DFT results

Formula & Case & Method & Remark & Al–N distance in the transition state, breaking bond [angstrom] & Magnitude of the TS imaginary frequency with the slab atoms held fixed [cm⁻¹] & Zero-point energy correction to the forward activation energy [eV] \\
\hline
reaction Al(C2H5)2(dmap)* → Al(C2H5)2* + dmap* on Al-terminated θ-CuAl2(001) & dmap: 1-dimethylamino-2-propoxide & rev-vdW-DF2 & the barrier may be too low, as DFT didn't follow the whole path; the barrier may be far too high, as the path may not begin at the reactant's lowest pose; an earlier saddle may be higher & 2.93 & 77 & -0.05 \\